r²SCAN predicts that Tl2MoO4 (space group Fd-3m, cubic) has an E_form of -1.6 eV per atom.

r2SCAN+rVV10 gives LaTcN2 (space group P4/mmm, tetragonal) an E_form of -1.1 eV per atom.

GGA-PBE predicts that YAlSi (space group Cmcm, orthorhombic) has an E_form of -0.6 eV per atom.

r2SCAN+rVV10 predicts that KAsH2 (space group C2) has an E_form of -0.3 eV per atom.